Calculated properties

formula; space group; theory; result
monoclinic Rb3YF7; Cm; r2SCAN meta-GGA; cell volume per atom 19.9 Å3/atom
triclinic K2HgIn2I6; P-1; r²SCAN+rVV10; "K 3p orbital occupancy per atom 6.0; normalized first moment of the occupied K 3p projected density of states about the VBM -13.54 eV; Hg 5d orbital occupancy per atom 9.9; normalized first moment of the occupied Hg 5d projected density of states about the VBM -6.40 eV; In 5s orbital occupancy per atom 1.4; normalized first moment of the occupied In 5s projected density of states about the VBM -4.66 eV"
rhombohedral FrRu2O8; R-3m; r2SCAN meta-GGA; "nearest-neighbour Ru–O distance 1.70 Å; nearest-neighbour Fr–O distance 3.19 Å"
orthorhombic Mg2HfIn3; Cmmm; r2SCAN meta-GGA; "volume-normalized absorption cross section of a small nanosphere in water (400–700 nm) 9.7 μm²/μm³; volume-normalized absorption cross section of a small nanosphere in water (700–1350 nm) 3.4 μm²/μm³"
cubic TiTcFeSb; F-43m; r2SCAN meta-GGA; "nearest-neighbour Tc–Sb distance 2.66 Å; nearest-neighbour Ti–Fe distance 2.66 Å; nearest-neighbour Ti–Tc distance 2.66 Å"
cubic SrReF6; Fm-3m; r2SCAN meta-GGA; "hull distance 0.0 meV per atom; cohesive energy 4.88 eV atom⁻¹; crystallographic density Dx 3.87 g/cc; E_form (SOC) -3.049 eV atom⁻¹"
tetragonal BaNiSn2Ge; I4mm; r2SCAN meta-GGA; "avg. Bader vol. (Ba) 25.5 Å³; avg. Bader vol. (Ni) 17.3 Å³; avg. Bader vol. (Sn) 25.5 Å³; avg. Bader vol. (Ge) 24.7 Å³"
Mn2ScO4; Imma; HSE06 hybrid DFT; computed electronic band gap 2.21 eV
cubic CaMgZn4; F-43m; r2SCAN meta-GGA; "wavelength of the dip in reflectivity 620 nm; reflectance at the local minimum of the reflection spectrum 67 %"
tetragonal Cs2TlIBr2; I4/mmm; r²SCAN shifted to the HSE06 gap + SOC; "long-wavelength limit of the optical refractive index n∞ 1.89; electronic part of the relative permittivity (εel) 3.57; real part of the complex refractive index at 589 nm 1.98; optical anisotropy Δn in the long-wavelength limit 0.091; birefringence Δn at 589 nm 0.148; νd 11"
tetragonal YbNi2As2; I4/mmm; r2SCAN meta-GGA; cell volume per atom 15.9 Å3/atom
BaCoCm2O5; Immm; r²SCAN+U; ΔEf -2.95 eV atom⁻¹
trigonal La2Pd3PtAl2; P3m1; r2SCAN meta-GGA; "orbital-resolved DOS at EF for La 5d (eV⁻¹ per La atom) 0.60; orbital-resolved DOS at EF for La 4f (eV⁻¹ per La atom) 0.091; orbital-resolved DOS at EF for Pd 4d (eV⁻¹ per Pd atom) 0.14; orbital-resolved DOS at EF for Pt 5d (eV⁻¹ per Pt atom) 0.16; orbital-resolved DOS at EF for Al 3p (eV⁻¹ per Al atom) 0.61"
Sr2AuZnSn2; P-6m2; r2SCAN meta-GGA; "imaginary part of the dielectric constant due to interband transitions at 0.5 eV 12; imaginary part of the dielectric constant due to interband transitions at 0.75 eV 7.9; imaginary part of the dielectric constant due to interband transitions at 1 eV 22; imaginary part of the dielectric constant due to interband transitions at 1.25 eV 24; imaginary part of the dielectric constant due to interband transitions at 1.5 eV 21; imaginary part of the dielectric constant due to interband transitions at 2 eV 14"
SrTmCuSe3; Cmcm; r2SCAN meta-GGA; "avg. Bader vol. (Sr) 19.4 Å³; avg. Bader vol. (Tm) 14.8 Å³; avg. Bader vol. (Cu) 14.2 Å³; avg. Bader vol. (Se) 31.8 Å³"
monoclinic Ag2In3Sn4; C2/m; r2SCAN meta-GGA; "lightness in the CIE L*a*b* color space 92; CIELAB a* 0.00; b* 1; CIELAB chroma 1"
LiInTeSe; Cc; r²SCAN+rVV10 shifted to the HSE06 gap; "computed absorption onset relative to the band gap 0.10 eV; absorption threshold for vertical transitions at α = 10 μm⁻¹ 2.96 eV; absorption coefficient at 589 nm from direct transitions 0.00 per μm; ideal solar conversion efficiency of a 0.5 micron thick PV cell without phonon-assisted absorption 14.6 %"
orthorhombic HfNbZn; Amm2; r2SCAN meta-GGA; "bare Drude plasma energy 3.37 eV; unscreened plasma energy (minimum over polarisation directions) 2.54 eV; lowest plasmon frequency 17.18 eV; solar absorptance αs (opaque) 40 %; visible transmittance T_vis at a film thickness of 10 nm 20 %; energy width ΔE of the hyperbolic window 0.00 eV"
orthorhombic RbSO2Br; Pmmn; r²SCAN+rVV10; "hull distance 33 meV per atom; cohesive energy 3.70 eV atom⁻¹; crystallographic density Dx 3.25 g/cc"
orthorhombic YNbO2(SeO3)2; Cmce; r2SCAN meta-GGA; ΔEf -2.14 eV atom⁻¹
monoclinic AuTeBr; P21/c; r²SCAN+rVV10; ΔEf -0.24 eV atom⁻¹
monoclinic AgGaAl; C2/m; r2SCAN meta-GGA; "bare Drude plasma energy 6.94 eV; unscreened plasma energy (minimum over polarisation directions) 5.95 eV; lowest plasmon frequency 13.15 eV; plasmonic figure of merit −ε′/ε″ at 633 nm 0.57; solar absorptance αs (opaque) 24 %; visible transmittance T_vis at a film thickness of 10 nm 11 %"
tetragonal Sr2Pt4ZnSi3; P-4m2; r2SCAN meta-GGA; "lightness in the CIE L*a*b* color space 78; CIELAB a* 2; b* 2; CIELAB chroma 3"
hexagonal Dy3CuGeS7; P63; r2SCAN meta-GGA; "magnitude of the Ge quadrupole coupling constant 9.12 MHz; max. NQR freq. (Ge) 1.52 MHz"
trigonal BaSr2O3; P-3m1; r2SCAN meta-GGA; "magnitude of the Sr quadrupole coupling constant 13.6 MHz; max. NQR freq. (Sr) 2.26 MHz"
orthorhombic Y6Mg5In; Cmmm; r2SCAN meta-GGA; "volume-normalized absorption cross section of a small nanosphere in water (400–700 nm) 18 μm²/μm³; volume-normalized absorption cross section of a small nanosphere in water (700–1350 nm) 5.9 μm²/μm³"
Ni21Si2B6; Fm-3m; r2SCAN meta-GGA; "Ni 3d orbital occupancy per atom 8.8; centre of gravity of the occupied Ni 3d states with respect to the Fermi energy -2.33 eV; Si 3p orbital occupancy per atom 3.0; centre of gravity of the occupied Si 3p states with respect to the Fermi energy -4.75 eV; B 2p orbital occupancy per atom 2.8; centre of gravity of the occupied B 2p states with respect to the Fermi energy -4.94 eV"
Rb2Pu2HfS6; C2/m; r²SCAN+rVV10; "Rb 4p orbital occupancy per atom 6.0; normalized first moment of the occupied Rb 4p projected density of states about the VBM -11.44 eV; Pu 6d orbital occupancy per atom 2.0; Pu 5f orbital occupancy per atom 5.3; normalized first moment of the occupied Pu 5f projected density of states about the VBM -0.60 eV; Hf 5d orbital occupancy per atom 2.5"
La2BrCl5; Pm; HSE06 hybrid DFT; computed electronic band gap 5.42 eV
monoclinic CrTi6S12; C2/m; r2SCAN meta-GGA; "rigidity modulus 41.7 GPa; Young modulus 99.0 GPa; Poisson's coefficient ν 0.19; crystallographic density Dx 3.40 g/cc; inverse volume compressibility 48.3 GPa; Ranganathan–Ostoja-Starzewski anisotropy index 0.99"
monoclinic rubidium tantalate; -; r2SCAN meta-GGA; "rigidity modulus 29.2 GPa; Young modulus 77.6 GPa; Poisson's coefficient ν 0.33; crystallographic density Dx 6.27 g/cc; inverse volume compressibility 71.3 GPa; Ranganathan–Ostoja-Starzewski anisotropy index 1.5"
monoclinic C14H19NO; Pc; r²SCAN+rVV10; "electron DOS mass mde 3.9 m_e; electron effective density of states (Nc) at 300 K 1.9e+20 per cm³; splitting between the lowest and second-lowest conduction bands 0.00 eV; hole effective mass 5.7 m_e; effective hole mass for density of states calculations 9.1 m_e; valence-band effective DOS at 300 K 6.9e+20 per cm³"